The reaction O-H* + Si2H6 → O-SiH3* + SiH4 on SiOCH, modeled as methylated amorphous SiO₂ with 2.8 Si-CH₃ and 1.4 OH per nm² (1.45 nm² surface unit cell, gas-phase pressure of 10 Pa) was studied in transition-state theory on rev-vdW-DF2//r²SCAN+rVV10 (remark: this method missed its lab check on sticking probabilities; one patch of a glass that a learned potential made; the slab may have a lower form; with estimated vibrations), where its log10 of the rate constant of the reaction from the adsorbed state in s⁻¹ (250 °C) equals -4.9.